DFT results

With r²SCAN, we obtain for CaBe(PO₄)F in P2₁/c (at 300 K) a frequency below which heat is carried (50%) of 81 cm-1 and a frequency below which heat is carried (90%) of 278 cm-1. With r²SCAN+rVV10, we obtain for Sr₂ZnAsP in Cmc2₁ (at 300 K) a frequency below which heat is carried (50%) of 56 cm-1 and a frequency below which heat is carried (90%) of 160 cm-1. Calculations on La₃YV₄O₁₆ in C222 (at 600 K) with r²SCAN yield a frequency below which heat is carried (50%) of 60 cm-1 and a frequency below which heat is carried (90%) of 173 cm-1. With r²SCAN+rVV10, we obtain for Ba₂GaSbS₅ in Pnma (at 600 K) a frequency below which heat is carried (50%) of 31 cm-1 and a frequency below which heat is carried (90%) of 66 cm-1. Calculations on YbB₂O₄ in Pbcn (at 300 K) with r²SCAN yield a frequency below which heat is carried (50%) of 394 cm-1 and a frequency below which heat is carried (90%) of 829 cm-1. Calculations on hafnium(IV) oxide in Pmn2₁ (at 600 K) with r²SCAN yield a frequency below which heat is carried (50%) of 75 cm-1 and a frequency below which heat is carried (90%) of 349 cm-1. Calculations on NaSr₂IO₆ in P2₁/c (at 300 K) with r²SCAN yield a frequency below which heat is carried (50%) of 49 cm-1 and a frequency below which heat is carried (90%) of 128 cm-1. With r²SCAN+U, we obtain for spinel MnIn₂O₄ (at 300 K) a frequency below which heat is carried (50%) of 50 cm-1 and a frequency below which heat is carried (90%) of 122 cm-1. With r²SCAN, we obtain for wurtzite BP in P63mc (at 600 K) a frequency below which heat is carried (50%) of 188 cm-1 and a frequency below which heat is carried (90%) of 353 cm-1. Calculations on Mg2MoO4 in P4122 (at 600 K) with r²SCAN+U yield a frequency below which heat is carried (50%) of 78 cm-1 and a frequency below which heat is carried (90%) of 157 cm-1. With r²SCAN, we obtain for CuSO4 in C2/c (at 600 K) a frequency below which heat is carried (50%) of 52 cm-1 and a frequency below which heat is carried (90%) of 226 cm-1. With r²SCAN, we obtain for Sr₂Mg₁₇ in P6₃/mmc (at 600 K) a frequency below which heat is carried (50%) of 48 cm-1 and a frequency below which heat is carried (90%) of 152 cm-1. Calculations on Cu2FeF6 in P21/c (at 300 K) with r²SCAN+U yield a frequency below which heat is carried (50%) of 55 cm-1 and a frequency below which heat is carried (90%) of 157 cm-1. Calculations on BaMn₂V₂O₈ in I4₁/acd (at 600 K) with r²SCAN+U yield a frequency below which heat is carried (50%) of 50 cm-1 and a frequency below which heat is carried (90%) of 246 cm-1. Calculations on germanous oxide in Pca2₁ (at 600 K) with r²SCAN+rVV10 yield a frequency below which heat is carried (50%) of 48 cm-1 and a frequency below which heat is carried (90%) of 104 cm-1. Calculations on GdMoO₄F in P2₁/c (at 300 K) with r²SCAN yield a frequency below which heat is carried (50%) of 43 cm-1 and a frequency below which heat is carried (90%) of 288 cm-1.